Simulation summary

Task: estimate the r2SCAN+rVV10 result for the (0001) surface of Pb4SnTeS4 [R3m] (remark: about 0.3 eV less on a face of like energy).
Answer: electron affinity at the semilocal level 3.98 eV and semilocal IP 4.31 eV

Task: estimate the r2SCAN result for Y5Zn2 [C2/c].
Answer: mean E_vac for a set of vacancies 1.11 eV

Task: estimate the the study of doping limits (r2SCAN+rVV10, against HSE06's band edges) result for hexagonal GeSb2Te4 [R-3m].
Answer: upper limit of the Fermi level under n-type doping, measured down from the CBM 0.48 eV and p-type Fermi level limit above Ev -0.02 eV

Task: estimate the r2SCAN result for Ac3Cu [Cmcm].
Answer: V/N 36.6 A^3/atom

Task: estimate the r2SCAN+U result for GeVO(PO4) [P-1].
Answer: net magnetization 0.00 μB/atom

Q: What does r2SCAN+rVV10 give for Bi3AsTe6 [R3m]?
A: The calculated band gap is 0.45 eV.

Task: estimate the HSE06+D3 result for Na4SeS [P4/mmm].
Answer: calculated band gap 3.43 eV

Task: estimate the r2SCAN+U+rVV10 result for inverse spinel nickel aluminate [Imma].
Answer: max. atomic moment 1.67 μB, magnetic polarization J 0.00 T and ferromagnetic stabilization energy relative to the lowest competing magnetic order -7 meV per magnetic atom